Simulation summary

crystal & system & method & remark & charge state stable throughout the bandgap of 4H-SiC [e] \\
\hline
C dangling bond with three Si neighbors and an added F atom near the polar 4H-SiC/SiO$_{2}$ interface & distance from interface 2 0.9 Å, within 4H-SiC, (000$\bar{1}$) C-face in contact with SiO$_{2}$ & HISS & one site in one model; shallow levels aren't counted; a lower structure may be missing & 0.00 \\